Within SevenNet-l3i5 (machine-learned potential), CaFe2PAs in I4mm is found to have a formation enthalpy of -0.74 eV atom⁻¹.
A P_Se center (next to 2 Pt and 1 Sn) in SnPtS2Se2 in Pm (on 1 of 8 sublattice sites) was studied in PBE (remark: doubtful: it includes the strain energy of another functional's geometry), where its substitution energy E_sub equals 0.97 eV.
Within WC, a neutral Vac_Ge center in argutite (germanium dioxide) (supercell of 24 atoms, under germanium-rich conditions) (remark: doubtful: it includes the strain energy of another functional's geometry) is found to have a formation energy E_f of 11.03 eV.
A Zn_Ga center in GaAl2P3 in P3m1 (on 1 of 4 sublattice sites) was studied in PET-MAD-S 1.6+D3(BJ) (machine-learned potential), where its substitution energy E_sub equals 0.80 eV.